Simulation summary

crystal  symmetry  case  method  remark  result
the gas-phase reaction Si(NHtBu)(OMe)3 → Si(NH2)(OMe)3 + Me2C=CH2  -  -  transition-state theory on ωB97M(2)//PBE0-D3(BJ)  not checked against measurements  common logarithm of the unimolecular rate coefficient in the high-pressure limit (s⁻¹), 200 °C -19.8; common logarithm of the unimolecular rate coefficient in the high-pressure limit (s⁻¹), 300 °C -13.9; common logarithm of the unimolecular rate coefficient in the high-pressure limit (s⁻¹), 400 °C -9.8
Y-substituted wurtzite Al0.83Sc0.17N (8.33% cation-site substitution)  -  zero stress, single Al36Sc8Y4N48 SQS, monodomain state  GGA-PBEsol  the same calculation in r2SCAN+rVV10 missed its lab check  d33 piezoelectric coefficient 17.5 pm/V; d31 piezoelectric coefficient -6.7 pm/V; d15 piezoelectric coefficient -3.5 pm/V; d33,f with in-plane substrate clamping, along c 10.14 pm/V
polar orthorhombic (Pca21) ZrO2 with Y on 6.25% of the cation sites and compensating vacancies on 1.56% of the O sites, with the dopants filling adjacent cation planes in turn, normal to the polar phase's b axis  -  stress-free, Zr30Y2O63 cell  r2SCAN+rVV10  -  unit-cell parameter a 5.283 Å; lattice parameter b 5.076 Å; unit-cell edge c 5.108 Å
amorphous TiO2 with 4.1 OH per nm²  -  reaction Ru(tmm)(CO)3 → Ru(tmm)(CO)2* + CO (Ru(tmm)(CO)3 = tricarbonyl(trimethylenemethane)ruthenium) at a full inhibitor layer of ethanol (bound by EtOH + OH* → C2H5O* + H2O; 4.1 per nm²), 1.46 nm² cell, gas at 10 Pa  transition-state theory on ωB97M-V//r2SCAN+rVV10  not checked against measurements; one patch of a glass that a learned potential made; with estimated vibrations  base-10 logarithm of the unimolecular rate constant from the adsorbed state in s⁻¹ at 250 °C -4.9
Zn-site-doped ZnO (P63mc, [Be]/([Be]+[Zn]) = 2.78%, N_Be = 1.2×10²¹ cm⁻³)  -  neutral dopants on a regular lattice, r2SCAN cell of the dopant-free crystal, SOC off  HSE06 on r2SCAN geometries  this method missed its lab check  theoretical Δ(EC − EV) on doping for the host-like band edges 0.043 eV
gas-phase electron-impact reaction e + Al(O2CH) → Al + O2CH⁺ + 2e with rearrangement of the cation  -  -  CCSD(T)//ωB97X-D3(BJ)  not checked against measurements  thermochemical threshold at 0 K 12.93 eV
Mo(110) slab with a p(2×1) array of O adatoms in threefold-coordinated hollows (½ monolayer)  -  Cl atom (in Cl3Hf; bonded to Hf) of reacted HfCl4 (split into Cl3Hf (on Mo and O) and Cl (on Mo)), surface coverage 0.89 nm⁻²  PBEsol ΔSCF on r2SCAN+rVV10 geometries  its lab check passed, but had no case like this; other products may be lower  Cl 2p3/2 core-level binding energy (CLBE, Fermi-level reference, aligned to one measured peak) 199.15 eV
Ge(111):Cl (1 Cl on each outermost Ge)  -  recoil ejection of Cl from the surface, Cl knocked outward at 0° to the surface normal, no atom higher, 1 Cl-Ge bond to the substrate, 1.25 nm² supercell at 0 K  PBEsol on r2SCAN geometries  the same calculation in r2SCAN missed its lab check on differences between elements' cohesive energies  energy cost of removing a neutral chlorine atom with all atomic positions fixed 3.75 eV
polar orthorhombic (Pca21) ZrO2 with Ba on 3.12% of the cation sites and compensating vacancies on 1.56% of the O sites  -  (111) film at +2% biaxial strain, one quasi-random Zr31BaO63 cell, single domain, axis 1 the long one and 3 along the polarization as counted from fluorite  DFT-LDA  not checked against measurements  elastic stiffness constant C11 327 GPa; elastic stiffness constant C22 348 GPa; elastic stiffness constant C33 349 GPa; elastic stiffness constant C23 113 GPa; elastic stiffness constant C13 100 GPa; elastic stiffness constant C12 124 GPa
polar orthorhombic (Pca21) Hf0.5Zr0.5O2 with Y on 6.25% of the cation sites, compensating vacancies on 1.56% of the O sites and uncompensated vacancies on 1.56% of the O sites  -  stress-free, one quasi-random Hf15Zr15Y2O62 cell  r2SCAN+rVV10  -  V per cation 33.82 Å³; mean polar displacement of the anions from their fluorite sites 0.274 Å
a-In-Zn-O (cation ratio In:Zn = 1:1)  -  O atom (bonded to 1 In and 2 Zn; 3.94 Å from the defect) at interstitial H (charge -1; as H on metal; nearest metals Zn at 1.7 Å, In at 1.9 Å, Zn at 2.5 Å, Zn at 3.2 Å and In at 3.3 Å)  LAK on r2SCAN geometries  such values missed their lab check; a learned potential made the glass; usually not the lowest form at this charge  C_Q (e²qQ/h) of ¹⁷O 3.27 MHz
gaseous Ni(EtCp)  -  name: (ethylcyclopentadienyl)nickel  binary-encounter-Bethe (BEB) theory on Hartree-Fock orbitals with an ωB97M-V threshold  not checked against measurements; Hartree-Fock's electronic state may differ from DFT's  electron-impact ionisation rate coefficient for Maxwellian electrons at kT = 2 eV 1.4e-15 m³/s; electron-impact ionisation rate coefficient for Maxwellian electrons at kT = 3 eV 6.8e-15 m³/s; electron-impact ionisation rate coefficient for Maxwellian electrons at kT = 5 eV 3.1e-14 m³/s; electron-impact ionisation rate coefficient for Maxwellian electrons at kT = 10 eV 1.4e-13 m³/s
ZrSi2  Cmcm  0.2 at.% excess Zr  r2SCAN + transition-state theory with r2SCAN vibrations  this method missed its lab check on diffusion in compounds; a lower path may exist  diffusion activation energy Q of Zr along [100] for net transport, not tracer diffusion, at 300 °C 2.26 eV; log₁₀ of the a-axis Zr diffusivity for net mass transport (not the tracer diffusivity) in cm²/s at 100 °C -38.4; log₁₀ of the a-axis Zr diffusivity for net mass transport (not the tracer diffusivity) in cm²/s at 300 °C -27.8; log₁₀ of the a-axis Zr diffusivity for net mass transport (not the tracer diffusivity) in cm²/s at 400 °C -24.8; pre-exponential factor of the net-transport (not tracer) diffusion coefficient of Zr along a 1e-08 cm²/s; Va of D_Zr parallel to the a-axis (net-transport diffusivity, not tracer) -1.38 atomic volumes
OH-terminated amorphous Ta2O5 (4.7 OH nm⁻²)  -  tetrakis(dimethylamido)hafnium adsorbed on a full inhibitor layer of acetylacetone (enol) (bound by Hacac + OH* → C5H7O2* + H2O; 3.1 per nm²), 1.27 nm² surface unit cell  transition-state theory on rev-vdW-DF2//r2SCAN+rVV10  not checked against measurements; one patch of a glass that a learned potential made; the slab has a lower form; with estimated vibrations  log10 of the rate constant for non-dissociative desorption in s⁻¹ at 150 °C 11.6
c-BAs  -  N_i center  DD-RSH-CAM  a lower state may be missing; this method missed its lab check on levels  zero-phonon line energy E_ZPL for capture of a hole by the defect with charge -1 1.04 eV; lattice reorganization energy λ (h⁺ capture, initial q = -1) 0.16 eV; average phonon energy ⟨ħω⟩ for hole trapping at a defect of charge -1 60 meV; HR factor S, lower limit (h⁺ capture, charge state -1) 2.7; classical nonradiative hole-trapping barrier (defect charge -1 before capture) 1.21 eV; free-to-bound emission peak (radiative hole capture, initial q = -1) 0.88 eV
gas-phase ion-pair formation e⁻ + AlMe3(thf) → AlMe2(thf)⁺ + CH3⁻ + e⁻  -  thf: tetrahydrofuran  ωB97M-V//ωB97X-D3(BJ)  not checked against measurements  thermochemical threshold at 0 K 8.08 eV